Q: What does r²SCAN+rVV10 give for monoclinic In3PaSn2Te6 (space group C2/m)?
A: The In 5s PDOS per atom integrated over occupied states is 1.8, the occupied In 5s band centre relative to the VBM is -3.65 eV, the In 5p PDOS per atom integrated over occupied states is 1.2, the Pa 6d PDOS per atom integrated over occupied states is 2.9, the Pa 5f PDOS per atom integrated over occupied states is 1.6 and the occupied Pa 5f band centre relative to the VBM is -1.38 eV.

Q: What does r²SCAN+rVV10 give for C6H6F4N4O8 (space group P21/c)?
A: The C 2p PDOS per atom integrated over occupied states is 2.0, the occupied C 2p band centre relative to the VBM is -5.67 eV, the H 1s PDOS per atom integrated over occupied states is 0.6, the occupied H 1s band centre relative to the VBM is -5.82 eV, the O 2p PDOS per atom integrated over occupied states is 4.4 and the occupied O 2p band centre relative to the VBM is -2.78 eV.

Task: estimate the r2SCAN meta-GGA result for hexagonal Hf3MnSn2Zr3 (space group P-62m).
Answer: Hf 5d PDOS per atom integrated over occupied states 3.0, centroid of the occupied Hf 5d PDOS (E_F = 0) -1.57 eV, Zr 4d PDOS per atom integrated over occupied states 3.1, centroid of the occupied Zr 4d PDOS (E_F = 0) -1.60 eV, Mn 3d PDOS per atom integrated over occupied states 5.8 and centroid of the occupied Mn 3d PDOS (E_F = 0) -2.29 eV

Q: What does r²SCAN+rVV10 give for monoclinic I3N2PSr6 (space group C2/m)?
A: The P 3p PDOS per atom integrated over occupied states is 5.0, the occupied P 3p band centre relative to the VBM is -0.51 eV, the N 2p PDOS per atom integrated over occupied states is 4.8, the occupied N 2p band centre relative to the VBM is -0.38 eV, the I 5p PDOS per atom integrated over occupied states is 5.7 and the occupied I 5p band centre relative to the VBM is -3.43 eV.